{"formula": "BiAu₅Sr₆", "sg": "Cmmm", "xc": "DFT-r2SCAN", "formation enthalpy [eV per atom]": -0.81}